Sc4CSeS2 (Cmmm) / HSE / formation energy -1.8 eV per atom
NiAu2Zn3 (P4/mmm) / GGA-PBEsol / formation energy -0.2 eV per atom
Mn3Fe4 (I4mm) / SevenNet-l3i5 (machine-learned potential) / formation energy 0.0 eV per atom
tetragonal PtNi2Cu5 (I4/mmm) / HSE (remark: doubtful: it includes the strain energy of another functional's geometry) / formation energy 0.0 eV per atom
orthorhombic ordered PdAu6Al0.5In0.5 (Cmmm) / HSE / formation energy -0.2 eV per atom
hexagonal Zr6Al2P (P-62m) / LAK (remark: doubtful: it includes the strain energy of another functional's geometry) / formation energy -0.7 eV per atom
cubic MgRuIrSn (F-43m) / GGA-PBEsol / formation energy -0.3 eV per atom
monoclinic Ba8ZnGa2 (C2/m) / HSE (remark: doubtful: it includes the strain energy of another functional's geometry) / formation energy -0.2 eV per atom
SrTa2O6 (P-31m) / r²SCAN / formation energy -3.3 eV per atom
Sc3Rh2Ag (P4/mmm) / PET-OMat-S (machine-learned potential) / formation energy -0.8 eV per atom
tetragonal BeCu2Cl4 (I-42m) / GGA-PBEsol / formation energy -0.9 eV per atom
cubic Cs2TaBr6 (Fm-3m) / HSE (remark: doubtful: it includes the strain energy of another functional's geometry) / formation energy -1.5 eV per atom
monoclinic Ti3Nb2Cr2 (C2/m) / r²SCAN / formation energy 0.2 eV per atom
orthorhombic MgZr3 (Pmmn) / PET-OMAD-S (machine-learned potential) / formation energy 0.0 eV per atom
Rb2KAs (P63/mmc) / GGA-PBEsol / formation energy -0.3 eV per atom
cubic LaYAgCu (F-43m) / GGA-PBEsol / formation energy -0.2 eV per atom
LiRhS2 (P-3m1) / DFT-LDA (remark: doubtful: it includes the strain energy of another functional's geometry) / formation energy -1.0 eV per atom
CsCuO (I4/mmm) / DFT-LDA / formation energy -1.1 eV per atom
orthorhombic RaSrCdSb2 (Cmc21) / GGA-PBEsol / formation energy -0.8 eV per atom
perovskite EuCrO3 / GGA-PBEsol (remark: not the ground state) / formation energy -2.6 eV per atom
Cs4RuO4 (C2/m) / BEEF-vdW (remark: doubtful: it includes the strain energy of another functional's geometry) / formation energy -1.2 eV per atom
cubic Ba2AuP (Fm-3m) / MS1 (remark: doubtful: it includes the strain energy of another functional's geometry) / formation energy -0.9 eV per atom
SrFe2NAs (Cmcm) / HSE (remark: doubtful: it includes the strain energy of another functional's geometry) / formation energy 0.2 eV per atom
tetragonal ordered MnFe2Mg0.5Zn0.5N (I4/mmm) / r²SCAN / formation energy -0.1 eV per atom